DFT results

At the rev-vdW-DF2 level, cyclo[CH2CH2CH2CH2CH2CH2CH2CH] adsorbed on Rh(211) (remark: this method missed its lab check) shows a formation energy ΔEf with respect to gaseous CH4 and H2 of 4.87 eV.

According to rev-vdW-DF2, c-CCHCH(O)CHCH/Mo(321) (remark: this method missed its lab check) has a formation energy taking H2O(g), CH4(g) and H2(g) as reference states of 3.76 eV.

At the DD-PBE0 level, H_i in amorphous InGaZnO4 with a low mass density of 4.75 g/cm³ (mean over sites, Fermi level at the conduction band minimum, against ½H2) (remark: a learned potential made the glass; not checked against measurements) shows an energy required to form the defect in charge state +1 of 0.11 eV and a ΔEf for q = -1, considering only hydridic H for q = -1 of 0.07 eV.

According to r²SCAN+rVV10//rev-vdW-DF2, cyclo[C(CH(CH3)2)CHCC(CH3)(O)CHCH] adsorbed on Ru(10-15) (remark: the same calculation in rev-vdW-DF2 missed its lab check) has a formation energy taking CH4(g), H2O(g) and H2(g) as reference states of 7.58 eV.

According to rev-vdW-DF2, atomic H adsorbed on Ir(111) precovered with 3.9 CH3C per nm² (1.03 nm² cell) (remark: this method missed its lab check on clean surfaces) has a H2(g)-referenced formation energy of -0.46 eV and a change in adsorption energy relative to the clean surface (positive = weaker binding) of 0.04 eV.